{"compound": "Hf2NbCN2", "space_group": "I4mm", "system": "(110) surface, 4.5 Å film", "method": "GGA-PBEsol", "density of states within about 0.2 eV of the Fermi energy [states/eV per atom]": 0.499}
{"compound": "Ti2VC", "space_group": "P6_3/mmc", "system": "(11-20)-oriented surface, thickness t = 5.9 Å", "method": "r²SCAN", "density of states within about 0.2 eV of the Fermi energy [states/eV per atom]": 0.940}